{"compound": "NbPt3", "space_group": "Pm-3m", "method": "LDA", "E_f [eV per atom]": -0.55}